{"formula": "Cs2Pu(PO4)2", "sg": "P-3m1", "xc": "r2SCAN+U", "Cs 5p electron count per atom (filled states)": 6.0, "occupied Cs 5p band centre relative to the VBM [eV]": -6.48, "Pu 6d electron count per atom (filled states)": 1.5, "occupied Pu 6d band centre relative to the VBM [eV]": -3.93, "Pu 5f electron count per atom (filled states)": 4.7, "occupied Pu 5f band centre relative to the VBM [eV]": -1.13}
{"formula": "Au3Ba5", "sg": "P63/mcm", "xc": "r²SCAN", "Ba 5p electron count per atom (filled states)": 6.0, "DOS-weighted average of E − E_F over occupied Ba 5p states [eV]": -14.55, "Au 5d electron count per atom (filled states)": 9.8, "DOS-weighted average of E − E_F over occupied Au 5d states [eV]": -4.64}
{"formula": "NbHfGeC", "sg": "P-3m1", "xc": "r²SCAN", "Hf 5d electron count per atom (filled states)": 3.0, "Nb 4d electron count per atom (filled states)": 4.1, "DOS-weighted average of E − E_F over occupied Nb 4d states [eV]": -3.23, "Ge 4s electron count per atom (filled states)": 1.4, "DOS-weighted average of E − E_F over occupied Ge 4s states [eV]": -8.84, "Ge 4p electron count per atom (filled states)": 2.8}
{"formula": "Pt12Rh3V", "sg": "P4/mmm", "xc": "r²SCAN", "V 3d electron count per atom (filled states)": 3.7, "DOS-weighted average of E − E_F over occupied V 3d states [eV]": -2.31, "Rh 4d electron count per atom (filled states)": 8.2, "DOS-weighted average of E − E_F over occupied Rh 4d states [eV]": -2.56, "Pt 5d electron count per atom (filled states)": 8.9, "DOS-weighted average of E − E_F over occupied Pt 5d states [eV]": -3.72}